Computed values

With RPBE//r²SCAN+rVV10, we obtain for the etch step *Ga + *NH2 + HF(g) + H2O(g) → *Ga-F + H2O(g) + NH3(g) (HF turning NH2 into NH3, with H2O as the proton's relay) on (10-10) surface of GaN with one NH2 bonded to each outermost gallium atom and one H to each outermost nitrogen atom (0.99 nm² cell) (remark: not checked against measurements; a better way to the gas may need less) an energy cost of releasing both volatile products from the surface into the gas phase of -0.71 eV. With rev-vdW-DF2//r²SCAN+rVV10, we obtain for the etch step *Hf + *OH + HF(g) + HF(g) → *Hf-F + HF(g) + H2O(g) (HF turning OH into H2O, with a second HF as the proton's relay) on hydroxylated m-HfO2(001) (7.6 bridging OH nm⁻²) (1.06 nm² cell) (remark: not checked against measurements; a better way to the gas may need less) a total desorption energy of both volatile products of 1.73 eV.